We ran mBEEF on Cu2CrScO4 in P2/m (using the Cu2CrGaO4 cell parameters) and found that its magnetization M is 0.00 Bohr magnetons per atom.

We ran optB88-vdW+U on SrCo3O4 in P4/mmm and found that its magnetization M is 1.12 Bohr magnetons per atom.

When Mn3MoS8 in R-3m is calculated with rVV10 (remark: doubtful), the magnetization M is 0.58 Bohr magnetons per atom.

We ran optB86b-vdW on MnRh2Ga in Fm-3m and found that its magnetization M is 1.02 Bohr magnetons per atom.

When NiCuIn in F-43m (on the lattice of NiAuIn) is calculated with DFT (r2SCAN), the magnetization M is 0.00 Bohr magnetons per atom.

We ran PBEsol+U on LuCoF6 in R-3 and found that its magnetization M is 0.50 Bohr magnetons per atom.

When B2 TiCo in Pm-3m is calculated with DFT (r2SCAN), the magnetization M is 0.43 Bohr magnetons per atom.

When CdCo3O4 in R-3m is calculated with PBEsol+U (remark: not the ground state), the magnetization M is 1.12 Bohr magnetons per atom.